r²SCAN gives the (010) facet of MnBiS2Cl (Pnma, orthorhombic) (7.7 Å film) (remark: not the ground state) an ionisation energy of 5.41 eV.

HISS gives the (010) facet of CsRbTlBi (Imm2, orthorhombic) (15.7 Å film) an ionisation energy of 2.36 eV.